DFT results

compound & space group & case & method & remark & formation energy with Fermi level at valence band top (charge +3) [eV] & formation energy with Fermi level at valence band top (charge +2) [eV] & formation energy with Fermi level at valence band top (charge +1) [eV] \\
\hline
AgMg₂InS₄ & #121 & Ce replacing Ag, in the growth that favours it most & r2SCAN with HSE06 band edges & further charges may be stable & 0.03 & -0.56 & 1.62 \\